Simulation summary

ωB97M-V//ωB97X-D3(BJ) run on gas-phase dissociative ionization e⁻ + InMe2(AsH3) → InMe(AsH3) + CH3⁺ + 2 e⁻ (remark: not checked against measurements) finished: thermochemical threshold at 0 K = 10.90 eV
DLPNO-CCSD(T)/CBS//B3LYP-D4 plus ωB97M-V/SMD solvation run on the aqueous cleavage of the Al-N bond of Al(OH)2(H2O)-NHAl(OH)2(H2O) (a cluster model of AlN) by HCl, 3 further explicit waters, etchant at 1 mol/L, its parts already together, a path on which the metal first binds the new group (remark: this method missed its lab check; the change with temperature is unreliable; the metal has fewer neighbors than in many solids, so may react far more easily than its film; the metal may hold too few waters; ωB97M-V's barriers on metals are below measured ones; forms with a further bridge, which can be much lower, were left out) finished: log10 of the per-bond transition state theory rate in s⁻¹ at 80 °C with 1 M preformed etchant complex = 5.1
ωB97M-V//ωB97X-D3(BJ) run on the gas-phase dissociative ionization e⁻ + ZrMeF → ZrMe + F⁺ + 2 e⁻ (remark: not checked against measurements; a ground state's spin is unsure) finished: thermochemical threshold at 0 K = 24.08 eV
optB86b-vdW run on 5-layer stack of GaS in AbbA BccB AbbA BccB AbbA stacking, sites lettered from the bottom, anions in capitals (remark: not checked against measurements) finished: average electrostatic potential at the atoms of layer 2 relative to those of layer 1 (layers numbered from the bottom) = -8.5 mV, average electrostatic potential at the atoms of layer 3 relative to those of layer 2 (layers numbered from the bottom) = 15.7 mV, average electrostatic potential at the atoms of layer 4 relative to those of layer 3 (layers numbered from the bottom) = -15.7 mV, average electrostatic potential at the atoms of layer 5 relative to those of layer 4 (layers numbered from the bottom) = 8.5 mV
transition-state theory on HSE06-D3(BJ)//r2SCAN+rVV10 run on α-cristobalite SiO2(101) surface with a single-silanol density of 4.9 nm⁻², reaction O-Hf(NEtMe)3* + N2H4 → O-Hf(NEtMe)2(NHNH2)* + HNEtMe (co-reactant's ligand exchange; following O-H* + Hf(NEtMe)4 → O-Hf(NEtMe)3* + HNEtMe; the grafted Hf is bonded to one O and one OH of the surface), 1.63 nm² cell (remark: r2SCAN+rVV10 missed its lab check on barriers; a barrierless path may exist; a higher saddle may lie on the way; a lower path may exist) finished: log₁₀ of the rate of crossing the barrier from the gas, per free site, in s⁻¹, at p = 1 Torr and T = 200 °C = -2.8, log₁₀ of the rate of crossing the barrier from the gas, per free site, in s⁻¹, at p = 1 Torr and T = 300 °C = -2.2, log₁₀ of the rate of crossing the barrier from the gas, per free site, in s⁻¹, at p = 1 Torr and T = 400 °C = -1.8, log10 of the rate coefficient in s⁻¹ for crossing the barrier out of the adsorbed state at 100 °C = -4.3, log10 of the rate coefficient in s⁻¹ for crossing the barrier out of the adsorbed state at 200 °C = -0.7, log10 of the rate coefficient in s⁻¹ for crossing the barrier out of the adsorbed state at 300 °C = 1.6
hybrid DFT (HSE06) run on interstitial H in amorphous Ga-Zn oxide (Ga:Zn = 2:1), 168-atom sample no. 4, Fermi level at the conduction band minimum, against ½H2 (remark: a learned potential made the glass; the activation energy is too high, to judge by measurements) finished: formation plus migration energy for long-range diffusion, from the lowest-energy site, charge state +1 = 0.93 eV
ωB97X-D3(BJ) run on gaseous B(SiH3), name: (silyl)boron (remark: a structure keeps a stray imaginary mode) finished: E_ZPE = 0.643 eV, highest harmonic frequency ω_max = 2240 cm-1
r2SCAN+rVV10 run on initially bare Ge(100), with buckled dimers (p(2×2)), after adsorbing 1.6 N per nm², 1.28 nm² cell (remark: a rebuilt layer, which a real surface needn't reach) finished: mean Bader charge before modification of surface Ge bonded to 1 N of the added atoms = 0.02 e, mean net atomic charge (Bader) after modification, surface Ge with 1 added N neighbours = 0.57 e, ⟨d(Ge–Ge)⟩ of the intact back bonds before modification for surface Ge bonded to 1 of the added N atoms = 2.512 Å, d_bb(Ge–Ge), mean over intact back bonds, after modification, surface Ge bonded to 1 added N = 2.504 Å
r2SCAN+rVV10//rev-vdW-DF2 run on reaction Ru(CH3C(O)CHC(CH2)O)(acac)(CO)2* → Ru(acac)(CO)2* + CH3C(O)CHC(CH2)O* on Ru(0001), acac: acetylacetonate (remark: the same calculation in rev-vdW-DF2 missed its lab check; no saddle, as the path falls straight to the products) finished: E_a along the proposed path (from the adsorbed reactant) = 0.48 eV
DFT (PBEsol) run on Rh_5 on bare wz-ZnO(10-10), lowest form found, unreacted with the surface (remark: the same calculation in r2SCAN+rVV10 missed its lab check; the flat form isn't level) finished: binding energy per atom relative to isolated adatoms (positive = bound) = 1.76 eV, dissociation energy for loss of one atom as an isolated adatom = 2.59 eV, ΔE per atom relative to bulk metal = 2.16 eV, per-atom atomisation energy of the adsorbed cluster into gas-phase atoms, leaving the clean slab = 4.52 eV
DFT (r2SCAN) run on baddeleyite (ZrO2), N atom occupying an O lattice site, charge +4, at a 3-fold site of O, C1 symmetry, local vibrational mode: the highest of 2 (remark: its lab check passed, but had no case like this) finished: harmonic ¹⁴N → ¹⁵N isotope shift for the defect N atom = -22.7 cm-1
PBE0-D3(BJ)/SMD//B3LYP-D4 run on Ge–O bond cleavage in Ge(OH)3-OSi(OH)3 (a cluster model of SiGe oxide) by aqueous HF2⁻, 3 further explicit waters, etchant at 1 mol/L, an alternative to the lowest path found, associative path (remark: this method missed its lab check; the vibrations don't confirm a saddle) finished: Gibbs free energy of activation ΔG‡ at 25 °C for the greatest climb from the reactants or any previously reached minimum = 31.3 kJ/mol